amorphous-phase HfO₂, reaction Hf-O + HCl → Hf-Cl + H-O of one molecule with one Hf-O bond, at one 2.12 Å bond picked as typical, with the attacked Hf bonded to 7 O, and the leaving O to 4 Hf at angles of 97°, 103° and 104° to the bond, before the molecule comes by r2SCAN+rVV10 (remark: a learned potential made the glass) → net atomic charge on the attacked Hf (Bader) 2.64 e, Bader charge on the leaving O atom -1.30 e